LDA run on trigonal Sc₂Ge₂S₅ (P3̄m1), two-dimensional (2D) nanosheet, 1L nanosheet finished: ionization potential (IP) = 6.01 eV
r2SCAN run on trigonal Pb₃SSeTe (P3m1) (remark: doubtful: it includes the strain energy of another functional's geometry) finished: E_form = -0.62 eV/atom
r2SCAN run on Ti3CoPd2Ge3 (Amm2), (010) surface, 22.9 Å film finished: average DOS within approximately ±0.2 eV of the Fermi level = 0.677 states/eV per atom
MS2 run on MgO, thin (0001)-oriented layer, ~11 Å thick, outermost Mg replaced by Ni finished: net spin moment = 0.40 μB per atom
PBEsol run on WS₂, neutral vacancy on the S sublattice (V(S)) in a sheet, 36-atom supercell finished: electron affinity (EA) = 4.43 eV
PBEsol run on trigonal Cd₂SrPSb(112̄0) surface (P3m1), film thickness 9.0 Å finished: calculated direct band gap = 0.510 eV
optB88-vdW run on WMoSe4 (Pmma), sheet, 1 layer finished: ionization potential (IP) = 5.32 eV
PBEsol run on orthorhombic ordered NbW₀.₅Mo₀.₅(010) surface (Cmm2), film thickness 9.2 Å finished: average DOS within approximately ±0.2 eV of the Fermi level = 0.899 states/eV per atom